1. Sc₆Ir₅Pt(010) slab (space group No. 65), film thickness 19.9 Å: GGA-PBEsol density of states within about 0.2 eV of the Fermi energy 0.555 states/eV per atom
2. BaRuP(100) slab (space group No. 129), film thickness 6.0 Å: GGA-PBEsol density of states within about 0.2 eV of the Fermi energy 0.734 states/eV per atom
3. La₂RhGa (space group No. 11): GGA-PBEsol density of states within about 0.2 eV of the Fermi energy 0.814 states/eV per atom
4. Ti₂CrRh (space group No. 123): LDA density of states within about 0.2 eV of the Fermi energy 0.768 states/eV per atom, average Fermi velocity 3.265 10⁵ m/s, modulus of rigidity (Hill average) 81.20 GPa, Young's modulus E in the Hill approximation 216.1 GPa, elastic constant C11 332.2 GPa, elastic constant C12 167.3 GPa
5. Ni3CuSn3 (space group Cm), (010) surface, 8.1 Å film: GGA-PBEsol density of states within about 0.2 eV of the Fermi energy 0.630 states/eV per atom
6. VFePt₂(001) slab (space group No. 59), film thickness 9.4 Å: r²SCAN (remark: doubtful) density of states within about 0.2 eV of the Fermi energy 0.608 states/eV per atom, spin polarisation near the Fermi level -46.86 %, maximum spin magnetic moment on a single atom 3.268 μB
7. Y₅PdAl₄(110) slab (space group No. 123), film thickness 5.0 Å: HSE density of states within about 0.2 eV of the Fermi energy 0.606 states/eV per atom
8. Zr₅RhZn₄(110) slab (space group No. 123), film thickness 7.0 Å: GGA-PBEsol density of states within about 0.2 eV of the Fermi energy 1.128 states/eV per atom
9. NbS₂ (space group No. 160), isolated sheet, thickness of 2 layers: TM density of states within about 0.2 eV of the Fermi energy 0.626 states/eV per atom
10. La₄Sn₂O (space group No. 139): rev-vdW-DF2 density of states within about 0.2 eV of the Fermi energy 1.206 states/eV per atom
11. Ir₈Cu(100) slab (space group No. 139), film thickness 4.0 Å: HSE density of states within about 0.2 eV of the Fermi energy 0.671 states/eV per atom
12. Ni₇Ge₂Si(100) slab (space group No. 139), film thickness 7.2 Å: LDA density of states within about 0.2 eV of the Fermi energy 0.745 states/eV per atom
13. SrLa₂(110) slab (space group No. 139), film thickness 7.9 Å: r2SCAN+SOC density of states within about 0.2 eV of the Fermi energy 1.460 states/eV per atom
14. BaCaZn(110) slab (space group No. 123), film thickness 8.2 Å: LDA (remark: doubtful) density of states within about 0.2 eV of the Fermi energy 0.929 states/eV per atom
15. LaPdAuIn(112̄0) slab (space group No. 160), film thickness 4.7 Å: HSE density of states within about 0.2 eV of the Fermi energy 0.291 states/eV per atom
16. ScCuB (space group No. 63): GAM density of states within about 0.2 eV of the Fermi energy 0.439 states/eV per atom
17. LaRu₂GeP(100) slab (space group No. 107), film thickness 6.2 Å: HSE density of states within about 0.2 eV of the Fermi energy 0.495 states/eV per atom
18. Ti3NiS6 (space group R-3), (11-20) surface, 11.5 Å film: GGA-PBEsol density of states within about 0.2 eV of the Fermi energy 0.376 states/eV per atom
19. Sc₂Ni₆B(111) slab (space group No. 225), film thickness 4.3 Å: GGA-PBEsol density of states within about 0.2 eV of the Fermi energy 0.430 states/eV per atom
20. MoCoNi₂Si₅(100) slab (space group No. 119), film thickness 5.6 Å: HSE density of states within about 0.2 eV of the Fermi energy 0.429 states/eV per atom
21. Mn₃Ga(101̄0) slab (space group No. 194), film thickness 4.4 Å: r²SCAN (remark: not the ground state) density of states within about 0.2 eV of the Fermi energy 0.914 states/eV per atom, spin polarisation near the Fermi level -31.64 %, maximum spin magnetic moment on a single atom 3.327 μB
22. Pd5Sn (space group Cmmm), (100) surface, 8.0 Å film: r2SCAN+SOC density of states within about 0.2 eV of the Fermi energy 0.732 states/eV per atom
23. SrNi2P2 (space group I4/mmm), (100) surface, 7.8 Å film: GGA-PBEsol density of states within about 0.2 eV of the Fermi energy 0.732 states/eV per atom
24. CaPtAuAl₂ (space group No. 129): HSE density of states within about 0.2 eV of the Fermi energy 0.429 states/eV per atom
25. TiV5 (space group Cmmm): TM density of states within about 0.2 eV of the Fermi energy 1.698 states/eV per atom
26. CaHf₂Ir₂(100) slab (space group No. 139), film thickness 8.8 Å: vdW-DF-cx density of states within about 0.2 eV of the Fermi energy 0.794 states/eV per atom
27. Ca₂Rh (space group No. 140): r2SCAN+SOC density of states within about 0.2 eV of the Fermi energy 0.557 states/eV per atom
28. Co2Pt2Ni3 (space group R-3m): GGA-PBEsol density of states within about 0.2 eV of the Fermi energy 1.291 states/eV per atom, spin polarisation near the Fermi level -72.27 %, maximum spin magnetic moment on a single atom 1.814 μB
29. Rh₄PdGa₅ (space group No. 123): r²SCAN density of states within about 0.2 eV of the Fermi energy 0.319 states/eV per atom
30. NbW3Mo2 (space group Imma), (110) surface, 4.0 Å film: HSE density of states within about 0.2 eV of the Fermi energy 0.757 states/eV per atom
31. Zr₂Nb₂CN₃ (space group No. 160): HSE density of states within about 0.2 eV of the Fermi energy 0.263 states/eV per atom
32. BaAuZn₂Si(100) slab (space group No. 107), film thickness 4.4 Å: TASK (remark: doubtful) density of states within about 0.2 eV of the Fermi energy 0.338 states/eV per atom